Computed values

bond scission of adsorbed Al(CH3)ClI that gives AlClI* and CH3* on the Al-terminated (110) surface of Al3Ta
functional: RPBE//rev-vdW-DF2
remark: the saddle has no imaginary mode on a rigid slab
activation barrier from the adsorbed reactant: 0.77 eV
energy of the transition state relative to the gas-phase reactant: -0.41 eV

a-InGaZnO4, O atom (of a hydroxyl; neighbours Ga at 1.89 Å (which has 5 O), In at 2.08 Å (5 O); H at 1.013 Å; 1.01 Å from the defect) at interstitial H (charge +1; as a hydroxyl; nearest metals Ga at 2.5 Å, In at 2.6 Å, In at 2.7 Å, In at 2.9 Å and Ga at 2.9 Å)
functional: DFT (r2SCAN)
remark: such values missed their lab check; a learned potential made the glass; includes a lasting rearrangement of the glass; the sign means little, as η is near 1
quadrupole coupling C_Q of ¹⁷O: 3.66 MHz
field-gradient asymmetry η: 0.98

beta-Si3N4 [No. 176], phosphorus replacing nitrogen (P_N), charge +1, spin 1/2, on the N site with 3 Si at a mean 1.73 Å, about C3h symmetry, nucleus: N with 3 Si at 1.71 to 1.74 Å, 2.99 Å from the atom with the most spin, mean of 6 alike
functional: r2SCAN on HSE06 geometries
remark: this charge is never the stable one
quadrupole coupling eQVzz/h of ¹⁴N: -2.07 MHz
net spin on the atom (in its Voronoi cell): 0.012 electrons

free-standing (111) slab of polar orthorhombic (Pca21) HfO2 with 5 cation layers, polar axis c, with 1 × (Cl⁻ added on the positive face and H⁺ added on the negative face) per 45 Å² cell
functional: r2SCAN+rVV10
remark: the same calculation in HSE06 missed its lab check; sensitive to the arrangement of H; the k-mesh can miss a band edge
ionisation energy (from the bulk band edge, polarization's positive face): 7.94 eV
ionisation energy (from the bulk band edge, polarization's negative face): 6.52 eV

α-cristobalite SiO2(101) surface with 2.4 trimethylsiloxy groups/nm² and 2.4 OH/nm², etch step (*O)Si(CH3)3 + COF2(g) → (*O)SiF(CH3)2 + CH3(COF)(g) (COF2 replacing CH3), 1.63 nm² cell
functional: HSE06-D3(BJ)//r2SCAN+rVV10
remark: not checked against measurements; a better way to the gas may need less
desorption energy of the gaseous product: 0.60 eV

Ru [No. 194], As substituting for Ru at the I2 intrinsic stacking fault on (0001)
functional: DFT (r2SCAN)
Bader charge of As (on the site nearest the fault plane): -0.20 e
distance from As to its nearest atom (on the site nearest the fault plane): 2.697 Å
Bader charge of As (far from the fault): -0.16 e
distance from As to its nearest atom (far from the fault): 2.656 Å
relaxation volume (far from the fault): 1.3 Å³

splitting of chemisorbed C2H5 into adsorbed C2H4 and a hydrogen adatom on Si-terminated CoSi2(111)
functional: harmonic transition-state theory on rev-vdW-DF2
remark: this method missed its lab check on barriers; the barrier may be too low, as DFT didn't follow the whole path
log10 of the forward rate constant in s⁻¹ (200 °C): -0.2
log10 of the forward rate constant in s⁻¹ (300 °C): 1.9
log10 of the forward rate constant in s⁻¹ (400 °C): 3.4
log10 of the backward rate constant in s⁻¹ (300 °C, per site at unit coverages): 6.3

gaseous MnCp(vtms)(CO)2, vtms: vinyltrimethylsilane
functional: PBE0-D3(BJ)
dipole moment: 2.74 D
HOMO energy: -6.45 eV
calculated HOMO-LUMO gap: 6.06 eV
zero-point energy: 681.3 kJ/mol
standard entropy at 298 K: 587 J/(mol K)
harmonic wavenumber of the strongest infrared band: 2032 cm-1

aqueous GaF2(H2O)-OGa(OH)2(H2O) + HF2⁻ reaction (Ga–O cleavage, Ga2O3 cluster model), 3 further explicit waters, etchant at 1 mol/L, a path on which the metal first binds the new group
functional: PBE0-D3(BJ)/SMD//B3LYP-D4
remark: this method missed its lab check; the metal has fewer neighbors than in many solids, so may react far more easily than its film; the metal may hold too few waters; ωB97M-V's barriers on metals are below measured ones; forms with a further bridge, which can be much lower, were left out
Gibbs energy barrier at 25 °C (largest rise from the reactants or any minimum reached first): 20.0 kJ/mol
log10 of the Eyring rate per bond in s⁻¹ (25 °C, 1 mol/L of etchant): 9.3

monoclinic Ga2O3, interstitial carbon atom (C_i), charge 0, on the O site with 3 Ga at 1.84 to 1.94 Å, atom: Ga with 1 C at 1.97 Å and 5 O at 1.97 to 2.23 Å, 2.0 Å from the defect
functional: r2SCAN ΔSCF
remark: such values missed their lab check, which had only other elements
core-level Ga 2p binding-energy shift (relative to the same site in the perfect crystal): -0.46 eV
core-level Ga 2p binding-energy shift (relative to the mean over Ga's sites in the perfect crystal): -0.50 eV
initial-state part of the Ga 2p shift (relative to the same site in the perfect crystal): -0.18 eV
final-state (screening) part of the Ga 2p shift (relative to the same site in the perfect crystal): -0.28 eV

2H-WSe2, interstitial silver atom (Ag_i), with the pure elements as reservoirs
functional: rev-vdW-DF2 with HSE06 band edges
remark: a lower state may be missing; not checked against measurements
formation energy with Fermi level in mid gap: 2.15 eV
most stable charge with Fermi level in mid gap: 1 e

an adatom of F on free-standing monolayer 1T-PtS2
functional: rev-vdW-DF2
remark: such values missed their lab check
transition level above valence band (+1/0): 0.72 eV
transition level below conduction band (+1/0): 1.04 eV
transition level relative to the vacuum level (+1/0): -5.84 eV
transition level above valence band (0/-1): 1.26 eV
transition level below conduction band (0/-1): 0.50 eV
transition level relative to the vacuum level (0/-1): -5.31 eV

amorphous 2:1:1 indium-gallium-zinc oxide, In atom (neighbours O at 2.03, 2.17, 2.18, 2.18 and 2.20 Å; nearest metal Zn at 2.77 Å; 2.17 Å from the defect) at an O vacancy (charge +1; the missing O was bonded to 1 In, 1 Ga and 1 Zn; nearest metals Zn at 1.7 Å, Ga at 2.0 Å, In at 2.2 Å, Ga at 2.8 Å and Zn at 3.5 Å)
functional: HSE06 on r2SCAN geometries
remark: a learned potential made the glass; it may ionize in a larger cell; this form is never the stable one in HSE06
net s spin on the atom (in its PAW sphere): 0.023 electrons
net p spin on the atom (in its PAW sphere): 0.031 electrons
net d spin on the atom (in its PAW sphere): 0.016 electrons

the reaction CH3CH2CHC* → CH3CHCHC* + H* on Al-terminated Al3Ti(110)
functional: RPBE//rev-vdW-DF2
activation barrier from the adsorbed reactant: 1.21 eV

clean α-Al2O3(0001) surface, Pt atom (bonded to 8 C) of intact adsorbed Pt(MeCp)Me3, coverage 0.73 per nm²
functional: HSE06 ΔSCF on r2SCAN+rVV10 geometries
remark: its lab check passed, but had no case like this; its calibration, in a metal, may not carry over; less sure for a transition metal in a compound
core-level Pt 4f7/2 binding energy (from the vacuum level of the adsorbate-free surface, calibrated to one measured line): 79.15 eV

amorphous In2O3, In atom (neighbours O at 2.12, 2.15, 2.18, 2.21 and 2.26 Å; H at 1.91 Å; nearest metal In at 3.23 Å; 1.91 Å from the defect) at an O vacancy holding one H (charge +1; as H on metal; the missing O was bonded to 4 In; nearest metals In at 1.9 Å, In at 2.2 Å, In at 2.3 Å, In at 2.5 Å and In at 3.7 Å)
functional: HSE06 on r2SCAN geometries
remark: such values missed their lab check, which had only other elements; a learned potential made the glass
quadrupole coupling C_Q of ¹¹⁵In: 107 MHz
field-gradient asymmetry η: 0.21

amorphous 5:1:3 indium-gallium-zinc oxide, O atom (bonded to 3 In; 3.19 Å from the defect) at interstitial H (charge -1; as a hydroxyl; nearest metals Zn at 2.4 Å, Ga at 2.5 Å, In at 2.6 Å, In at 2.7 Å and In at 2.8 Å)
functional: HSE06 on r2SCAN geometries
remark: such values missed their lab check; a learned potential made the glass; metals trap two of the electrons, and in HSE06 such forms are almost never as stable as charge +1
quadrupole coupling C_Q of ¹⁷O: 5.70 MHz

the gas-phase dissociative ionization e⁻ + OsO2F → OsO2 + F⁺ + 2 e⁻
functional: ωB97M-V//ωB97X-D3(BJ)
remark: not checked against measurements
thermochemical threshold energy at 0 K: 22.44 eV

Si44N62H26 supercell representing amorphous SiN:H with 20 at% H, reaction Si-N + CH3OH → Si-OCH3 + H-N of one molecule with one Si-N bond, at one 1.79 Å bond picked for a low transition state, with the attacked Si bonded to 1 H and 3 N, and the leaving N to 1 H and 2 Si at angles of 119° and 126° to the bond
functional: r2SCAN+rVV10
remark: the glass is a bond-switching model; includes a lasting rearrangement of the glass
zero-point correction to the energy of the molecule beside the bond before it reacts (relative to the free gas and the empty glass): 0.12 eV
zero-point correction to the transition-state energy (relative to the free gas and the empty glass): 0.02 eV
zero-point correction to the reaction energy (from the free gas and the empty glass): 0.11 eV

gas-phase abstraction Ir(EtCp)(chd) + H → Ir(cyclo[C(CHCH3)CHCHCHCH])(chd) + H2, chd: 1,3-cyclohexadiene
functional: transition-state theory with Eckart tunneling on ωB97M-V//ωB97X-D3(BJ)
remark: not checked against measurements
log10 of the reaction probability per collision (100 °C, high-pressure limit): -5.5
log10 of the reaction probability per collision (200 °C, high-pressure limit): -4.9
log10 of the reaction probability per collision (300 °C, high-pressure limit): -4.4
log10 of the reaction probability per collision (400 °C, high-pressure limit): -4.1

an O vacancy in a stack of amorphous SiO2 between TiN(001) electrodes with 1.7 more O per nm², 2.0 Å from the electrode's outer plane at interface 1, at a site bonded to 2 Si + 1 Ti, 8.6×10¹³ per cm²
functional: DFT (PBEsol)
remark: one site in one model
number of Bader electrons that the electrode gains from the defect: 0.05

W at the coincidence interface of Ru(0001) with Ti(0001), most stable site, one solute atom per 1.01 nm², matched at 16:13 surface cells, rotated by 13.9°, Ti strained by 2.2% and 2.2%
functional: DFT (r2SCAN)
remark: an idealized interface, with no sites tried inside the Ti
shortest W-Ru distance from the solute: 2.64 Å
Bader charge of the W solute: 0.91 e
Hirshfeld magnetic moment of the W solute: 0.00 μB
Voronoi volume of the W solute: 13.8 Å³

product complex for the gas-phase ligand-exchange reaction PtF6 + AlH(CH3)2 → PtHF5 + Al(CH3)2F, triplet
functional: PBE0-D3(BJ)//ωB97X-D3(BJ)
remark: not checked against measurements; strong spin-orbit coupling is left out
enthalpy at 298 K relative to the separated reactants: -593.9 kJ/mol

ordered Hf0.5Zr0.5O2 [No. 7], oxygen–hafnium divacancy (V_O–V_Hf), polar orthorhombic phase, Hf and Zr in alternate (001) planes, charge -3, spin 1/2, on the O site with 2 Hf and 1 Zr at a mean 2.11 Å, about C1 symmetry, nucleus: O with 1 Hf at 1.94 Å and 1 Zr at 1.99 Å, 3.07 Å from the atom with the most spin
functional: r2SCAN on HSE06 geometries
quadrupole coupling eQVzz/h of ¹⁷O: -0.87 MHz
net spin on the atom (in its Voronoi cell): 0.035 electrons